Within RPBE on rescaled r²SCAN geometries, an extra H atom in amorphous Ru80P20 (mean over cells, most stable site half filled in equilibrium with ideal H2 gas) (remark: the same calculation in r2SCAN missed its lab check on diffusion barriers; a learned potential made the glass) is found to have a log10 gas pressure (bar, 25 °C) of 10.8, a log10 gas pressure (bar, 100 °C) of 10.0 and a log10 gas pressure (bar, 400 °C) of 8.5.
Within RPBE on rescaled r²SCAN geometries, an excess oxygen atom in a-Ti<sub>42</sub>Si<sub>8</sub>N<sub>50</sub> (mean over cells, most stable site half filled in equilibrium with ideal triplet O2 gas) (remark: not checked against measurements; the glass itself settled at a site, which makes this unsure; a most stable site has a host atom moved to another place, and a lower one may have been missed; a learned potential made the glass) is found to have a log10 gas pressure (bar, 25 °C) of -136.7, a log10 gas pressure (bar, 100 °C) of -107.3 and a log10 gas pressure (bar, 400 °C) of -55.3.